Computed values

Compound  Space group  Case  Functional  Remark  Result
TiO2:Sc (rutile, 2 Sc_Ti + 1 V_O in 8 f.u.)  -  lowest arrangement found, (101) film clamped to the lattice of SnO2, space group P1, the ideal rutile cell's axes, single domain at 0 K and fixed strain  r2SCAN+rVV10 with PBEsol's Born charges and ε∞  this method missed its lab check; r2SCAN+rVV10 missed a lab check of how strain shifts anatase's soft mode; undoped rutile TiO2 comes out much too soft  induced OOP polarization at 1 MV/cm (dielectrically softer sense) 3.39 μC/cm2; energy stored per unit volume at a through-thickness field of 1 MV/cm of the softer polarity 1.69 J/cm³
gas-phase reaction SnI2 → SnI + I  -  -  ωB97M(2)//PBE0-D3(BJ)  spin-orbit coupling is treated only roughly  BDE at 298 K 253.5 kJ mol⁻¹
α-quartz SiO2  P3221  C on O's site next to C on O's site, charge +1, spin 1/2, about C1 symmetry, nucleus: O with 2 Si at 1.57 to 1.64 Å, 2.98 Å from the atom with the most spin  HSE06 hybrid DFT  this charge is never the stable one  Fermi contact hyperfine coupling a_iso of ¹⁷O -3.85 MHz; anisotropic ¹⁷O hyperfine coupling constant b (A∥ = a + 2b) -6.15 MHz; oxygen-17 quadrupole coupling constant (QCC) -5.19 MHz; η 0.47; spin density integrated over the atom's Voronoi cell 0.032 electrons; s-orbital spin population in the atom's PAW sphere 0.001 electrons
CCCCC adsorbed on Ir(111)  -  -  rev-vdW-DF2  -  net Bader charge of the adsorbate -0.81 e; adsorption-induced work function change at a coverage of one adsorbate per 1.03 nm² -0.14 eV; maximum harmonic vibrational wavenumber of the adsorbate 1688 cm⁻¹
CsCl-type AlNi  -  Al-site Cr  DFT (PBEsol)  not checked against measurements  isotropic elastic dipole (positive for lattice expansion) 0.1 eV
the gas-phase dissociation Zn(OH)2 → Zn(OH) + OH  -  -  CCSD(T)//ωB97X-D3(BJ)  not checked against measurements  D_0 4.35 eV
gas-phase electron-impact dissociative ionization e + FeOBr → FeO⁺ + Br + 2e  -  -  PBE0-D3(BJ)//ωB97X-D3(BJ)  not checked against measurements  thermodynamic threshold (T = 0 K) 12.06 eV
amorphous Al2O3 with 7.2 OH per nm²  -  reaction C2H5S* → C2H4 + S* + H* at a full inhibitor layer of ethanethiol (bound by EtSH + OH* → C2H5S* + H2O; 4.5 per nm²), 1.11 nm² cell  r2SCAN+rVV10  one patch of a glass that a learned potential made; the slab has a lower form  partial charge of the reacting O atom at the transition state from Bader analysis -1.60 e; partial charge of the reacting S atom at the transition state from Bader analysis -1.45 e; partial charge of the reacting H atom at the transition state from Bader analysis 0.44 e
MgO  Fm-3m  B on Mg's site next to a vacancy of Mg, in its lowest form at each charge  HSE06 hybrid DFT  not checked against measurements  relaxation volume for q = -1, EF at the VBM 2.0 Å3; charge-state -1 relaxation volume, Fermi level pinned to the conduction band edge -8.3 Å3; lowest (most negative or least positive) strain derivative of the formation energy among defect orientations, (001) biaxial tension, charge state -1, Fermi level at the valence band maximum -51 meV/%; (dE_f/dε_∥)_max over orientations, (001) biaxial strain, tension positive, q = -1, EF = E_VBM 17 meV/%; minimum ∂E_form/∂ε over orientations, uniaxial tension along [110] with lateral relaxation, charge state -1, Fermi level at Ev -51 meV/%; formation energy change per unit tensile strain under [110] uniaxial stress, highest value over orientations, q = -1, EF at the valence band maximum 43 meV/%
amorphous SiO2 between Mo(110) electrodes with 1.8 more O per nm²  -  model's only O atom bonded to one Mo and one Si in the amorphous SiO2 in a stack  PBEsol on r2SCAN geometries  atoms' shifts narrowly missed their lab check; one small model of the interface; the stack has a lower, rebuilt form; the shift's zero is unsure by a few tenths of an eV  initial-state O 1s binding-energy shift (relative to the mean line 3 to 5.5 Å from the metal in the amorphous SiO2) -0.30 eV
Ga0.75Sc0.25N (wurtzite), Gd content 2.08% of cation sites  -  stress-free, one quasi-random Ga35Sc12GdN48 cell, single domain  DFT-LDA  not checked against measurements  piezoelectric coefficient e33 1.65 C m⁻²; piezoelectric coefficient e31 -0.55 C m⁻²; piezoelectric coefficient e15 -0.31 C m⁻²; e31,f -1.35 C m⁻²
gaseous TiH3⁺  -  triplet, rearranged, cation of: titanium trihydride  ωB97X-D3(BJ)  -  Hirshfeld charge of the titanium atom 0.97 e; minimum Hirshfeld charge on a single H atom -0.14 e; most positive H net atomic charge by Hirshfeld partitioning 0.09 e; net Hirshfeld spin population at the Ti site 1.96; minimum Hirshfeld atomic spin population ρs(H) -0.01; highest H Hirshfeld spin population 0.03
otherwise H-covered Si0.75Ge0.25(001)-2×1, strained to the lattice of Si (−1.0%)  -  reaction SiHCl3(g) → SiHCl2* + Cl* (dissociative adsorption; SiHCl2 goes to the Ge atom and Cl to the Si atom) at the two atoms of one dimer (bare Si and bare Ge), 2.36 nm² cell  transition-state theory on r2SCAN+rVV10  this method missed its lab check on barriers; one random arrangement of the alloy  log10 of the rate coefficient in s⁻¹ for crossing the barrier out of the adsorbed state at 800 °C 10.5; log10 of the rate coefficient in s⁻¹ for crossing the barrier out of the adsorbed state at 1000 °C 10.7
reaction SiCl* + H* → HCl* + Si* on Si-terminated tetragonal MoSi2(112) precovered with 14.5 O per nm²  -  1.24 nm² cell  harmonic transition-state theory on optB88-vdW//rev-vdW-DF2  the same calculation in rev-vdW-DF2 missed its lab check on clean surfaces' barriers; the surface itself rearranges; the layer rearranges into a higher form than its reference, and a lower one may exist; the layer has a lower arrangement that the search missed; the barrier may be too high, as the path starts above the reactants' lowest state; may include a further rebuilding of the surface  log10 of the forward rate constant in s⁻¹ at 200 °C, per site at unit coverages -28.8; log10 of the forward rate constant in s⁻¹ at 300 °C, per site at unit coverages -21.5; log10 of the forward rate constant in s⁻¹ at 400 °C, per site at unit coverages -16.3; log10 of the reverse rate constant in s⁻¹ at 300 °C, per site at unit coverages 1.9
amorphous indium gallium zinc oxide with an atomic ratio of In:Ga:Zn = 2:1:1  -  Ga atom (bonded to 4 O; 3.61 Å from the defect) at interstitial H (charge -1; as H on metal; nearest metals In at 1.8 Å, In at 1.9 Å, Ga at 2.8 Å, In at 3.4 Å and Ga at 3.5 Å)  HSE06 on r2SCAN geometries  such values missed their lab check; a learned potential made the glass; usually not the lowest form at this charge  quadrupole interaction constant C_Q of the ⁷¹Ga nucleus 22.2 MHz
monolayer WSe2  -  -  HSE06+D3(BJ)//r2SCAN+rVV10  a thin slab's edges, which may be those of its other face  valence band maximum relative to the vacuum level -5.48 eV; conduction band minimum relative to the vacuum level -3.44 eV
Ru atom dissolved interstitially in amorphous Ti35Al15N50  -  relaxed from the largest voids, mean over sites  PBEsol on r2SCAN geometries  not checked against measurements; a learned potential made the glass  solution energy with respect to elemental bulk Ru 1.12 eV
InGaZnO4 in a low-density amorphous state at 5.24 g/cm³  -  O atom (bonded to 1 Ga and 3 Zn at 1.90 to 2.04 Å), defect-free, quenched sample 7  r2SCAN meta-GGA  such values missed their lab check; a learned potential made the glass  nuclear quadrupole coupling constant C_Q of ¹⁷O -1.33 MHz; quadrupole asymmetry parameter η 0.11
initially bare Mo(100), after adsorbing 15.2 F per nm²  -  reaction 1/2 F2(g) → F(surface), 0.79 nm² cell  RPBE//r2SCAN+rVV10  r2SCAN+rVV10 missed its lab check; r2SCAN+rVV10's magnetism here may be an artefact  integral reaction energy at this coverage, averaged from zero coverage -3.55 eV; mean energy change of the reaction on going from 10.1 nm⁻² to this coverage -2.75 eV
β-phase Ga2O3 (C2/m) at a doping level of 3.2×10²¹ cm⁻³ (Hf substituting for 8.33% of the Ga atoms)  -  periodic array of neutral dopants, site beside 6 O, at the undoped r2SCAN lattice, no spin-orbit coupling  HSE06 on r2SCAN geometries  this method missed its lab check  a-axis optical effective mass of the pure host with the Fermi level rigidly shifted to give the same electron density 0.591 m_e; b-axis optical mass m*_opt (undoped host, rigid bands, same electron concentration) 0.556 m_e; conductivity effective mass normal to a and b for the undoped host with rigid bands filled to the same electron concentration 0.546 m_e
amorphous AlN network  -  reaction Al-N + HCl → Al-Cl + H-N of one molecule with one Al-N bond, at one 1.89 Å bond picked as typical, with the attacked Al bonded to 4 N, and the leaving N to 4 Al at angles of 100°, 121° and 122° to the bond  r2SCAN+rVV10  a learned potential made the glass; other bonds change too; the molecule falls apart with no barrier; the attacked bond doesn't fully break  ΔZPE of reaction (vs. free molecule + bare glass) 0.20 eV
bare NiSi(010), in the setting Pnma, whose b is the shortest axis  -  Mo atom (in Cl4Mo; bonded to 4 Cl, and to Si of the surface) of reacted MoCl5 (split into Cl4Mo (on Ni and Si) and Cl (on Si)), coverage 0.89 per nm²  RPBE ΔSCF on r2SCAN+rVV10 geometries  not checked against measurements; the thin slab distorts; the surface is metastable, as it has a lower form; other products may be lower; about the mean of a spin-split line; less sure for a transition metal in a compound  Mo 3d5/2 binding energy plus the adsorbate-free surface's work function minus the 3d5/2 binding energy of Mo bonded to 6 C in gaseous molybdenum hexacarbonyl -2.28 eV
Al substituting for In, with H added, near the a-HfO2/a-In3GaZn2O8 interface  -  6.9 Å into the amorphous In3GaZn2O8 from interface 1  HSE06 hybrid DFT  one site in one model; includes a wider rearrangement of the stack; not checked against measurements  ΔE_pass relative to H2 molecules, EF at mid-gap of a-In3GaZn2O8 (negative = exothermic) -2.19 eV
monoclinic HfO2  P2_1/c, monoclinic  native O interstitial complexed with Hf-site Sn, charge -2, atom: O with 3 Hf at 2.06 to 2.19 Å and 5 O at 2.36 to 2.60 Å, part of the defect  HSE06 ΔSCF on r2SCAN geometries  such values missed their lab check  O 1s core-level shift with respect to the site-averaged pristine bulk value -1.50 eV